Computed values

* CaNiSiGe2 (I4mm): PBEsol+DMFT long-time d-shell moment in the paramagnet (maximum over sites) 0.032 μB, maximum equal-time d-shell moment 0.963 μB, mass enhancement m*/m 1.057
* FeGe2 (I4/mcm): PBEsol+DMFT long-time d-shell moment in the paramagnet (maximum over sites) 0.917 μB, maximum equal-time d-shell moment 1.895 μB, mass enhancement m*/m 2.584
* Mn3Ga2Al (Cmmm), +3% shear strain between [010] and [001]: PBEsol+DMFT long-time d-shell moment in the paramagnet (maximum over sites) 2.726 μB, maximum equal-time d-shell moment 3.086 μB
* BCFe2 (Amm2, orthorhombic): PBEsol+DMFT long-time d-shell moment in the paramagnet (maximum over sites) 1.274 μB, maximum equal-time d-shell moment 2.119 μB, mass enhancement m*/m 2.795
* CuInNO (Pmc21): PBEsol+DMFT long-time d-shell moment in the paramagnet (maximum over sites) 0.045 μB, maximum equal-time d-shell moment 0.541 μB, mass enhancement m*/m 1.040
* TiAl2 (Cmcm): PBEsol+DMFT long-time d-shell moment in the paramagnet (maximum over sites) 0.214 μB, maximum equal-time d-shell moment 1.667 μB, mass enhancement m*/m 1.170
* Hf2PtV (Fm-3m, cubic): PBEsol+DMFT long-time d-shell moment in the paramagnet (maximum over sites) 1.293 μB, maximum equal-time d-shell moment 2.201 μB, mass enhancement m*/m 2.068
* AsGeRh2Y (I4mm, tetragonal): PBEsol+DMFT long-time d-shell moment in the paramagnet (maximum over sites) 0.096 μB, maximum equal-time d-shell moment 1.190 μB, mass enhancement m*/m 1.104
* epsilon-dititanium nitride: PBEsol+DMFT long-time d-shell moment in the paramagnet (maximum over sites) 0.071 μB, maximum equal-time d-shell moment 1.561 μB, mass enhancement m*/m 1.183
* Al2Co3Mg (P4/mmm, tetragonal): PBEsol+DMFT long-time d-shell moment in the paramagnet (maximum over sites) 0.120 μB, maximum equal-time d-shell moment 1.325 μB, mass enhancement m*/m 1.410
* YNbN2 (P63/mmc), +1.5% biaxial strain in the (0001) plane: PBEsol+DMFT long-time d-shell moment in the paramagnet (maximum over sites) 0.000 μB, maximum equal-time d-shell moment 1.583 μB
* S3Se3Sn2V (R3, rhombohedral), +1.2% biaxial strain in the (0001) plane: PBEsol+DMFT long-time d-shell moment in the paramagnet (maximum over sites) 0.362 μB, maximum equal-time d-shell moment 1.834 μB, mass enhancement m*/m 1.250
* MoSe2Te2W (P-6m2, hexagonal): PBEsol+DMFT long-time d-shell moment in the paramagnet (maximum over sites) 0.042 μB, maximum equal-time d-shell moment 1.787 μB
* InNbRu2 (Fm-3m, cubic): PBEsol+DMFT long-time d-shell moment in the paramagnet (maximum over sites) 0.054 μB, maximum equal-time d-shell moment 1.650 μB
* AuInNiPd (Pmmm, orthorhombic), -2% biaxial strain in the (001) plane: PBEsol+DMFT long-time d-shell moment in the paramagnet (maximum over sites) 0.141 μB, maximum equal-time d-shell moment 0.983 μB, mass enhancement m*/m 1.502
* B2Mn2Rh (Cmmm, orthorhombic), +1.5% shear strain between [010] and [001]: PBEsol+DMFT long-time d-shell moment in the paramagnet (maximum over sites) 2.369 μB, maximum equal-time d-shell moment 2.884 μB
* MnAl3 (Pm-3m), at 12 GPa: PBEsol+DMFT long-time d-shell moment in the paramagnet (maximum over sites) 1.797 μB, maximum equal-time d-shell moment 2.416 μB
* Hf2PdSb3 (P-4m2, tetragonal): PBEsol+DMFT long-time d-shell moment in the paramagnet (maximum over sites) 0.022 μB, maximum equal-time d-shell moment 0.759 μB, mass enhancement m*/m 1.007
* MoPt (P-6m2, hexagonal): PBEsol+DMFT long-time d-shell moment in the paramagnet (maximum over sites) 0.115 μB, maximum equal-time d-shell moment 1.786 μB, mass enhancement m*/m 1.090
* TaV5 (C2/m): PBEsol+DMFT long-time d-shell moment in the paramagnet (maximum over sites) 0.374 μB, maximum equal-time d-shell moment 1.929 μB, mass enhancement m*/m 1.341
* ZrMoN (Pmn21): PBEsol+DMFT long-time d-shell moment in the paramagnet (maximum over sites) 0.141 μB, maximum equal-time d-shell moment 1.769 μB, mass enhancement m*/m 1.110
* AlCo4Ga2Ge (Pmmm, orthorhombic): PBEsol+DMFT long-time d-shell moment in the paramagnet (maximum over sites) 0.306 μB, maximum equal-time d-shell moment 1.373 μB, mass enhancement m*/m 1.590
* NiRh5 (P4/mmm, tetragonal): PBEsol+DMFT long-time d-shell moment in the paramagnet (maximum over sites) 0.229 μB, maximum equal-time d-shell moment 1.328 μB, mass enhancement m*/m 1.351
* cubic perovskite BaMoO3 (Pm-3m, cubic), -1% uniaxial strain along [111]: PBEsol+DMFT long-time d-shell moment in the paramagnet (maximum over sites) 0.562 μB, maximum equal-time d-shell moment 1.797 μB, mass enhancement m*/m 1.574
* CuAl2-type FeZr2: PBEsol+DMFT long-time d-shell moment in the paramagnet (maximum over sites) 0.207 μB, maximum equal-time d-shell moment 1.749 μB, mass enhancement m*/m 1.163
* MoTi2 (Cmcm, orthorhombic): PBEsol+DMFT long-time d-shell moment in the paramagnet (maximum over sites) 0.179 μB, maximum equal-time d-shell moment 1.742 μB, mass enhancement m*/m 1.165
* F6KRh (R-3, rhombohedral): PBEsol+DMFT long-time d-shell moment in the paramagnet (maximum over sites) 1.672 μB, maximum equal-time d-shell moment 2.036 μB
* Co4Mo (I4/m, tetragonal): PBEsol+DMFT long-time d-shell moment in the paramagnet (maximum over sites) 0.487 μB, maximum equal-time d-shell moment 1.777 μB, mass enhancement m*/m 1.775
* H6RhY (R-3m, rhombohedral), on the lattice of LaRhH6: PBEsol+DMFT long-time d-shell moment in the paramagnet (maximum over sites) 0.011 μB, maximum equal-time d-shell moment 1.116 μB
* Mn3Ni6PdPt2 (C2/m, monoclinic): PBEsol+DMFT long-time d-shell moment in the paramagnet (maximum over sites) 3.713 μB, maximum equal-time d-shell moment 3.844 μB
* Al3NbNi2 (P4/mmm, tetragonal): PBEsol+DMFT long-time d-shell moment in the paramagnet (maximum over sites) 0.066 μB, maximum equal-time d-shell moment 1.716 μB, mass enhancement m*/m 1.136
* NiPtY2 (P4/mmm, tetragonal): PBEsol+DMFT long-time d-shell moment in the paramagnet (maximum over sites) 0.087 μB, maximum equal-time d-shell moment 1.020 μB, mass enhancement m*/m 1.134